Calculated properties

Crystal & Case & Theory & Length of the shortest C-F bond [angstrom] & Longest C–F bond distance [angstrom] & C–N distance [angstrom] & N–O distance [angstrom] \\
\hline
gaseous CF3NO⁻ & doublet, anion of: trifluoronitrosomethane & ωB97X-D3(BJ) & 1.362 & 1.375 & 1.399 & 1.308 \\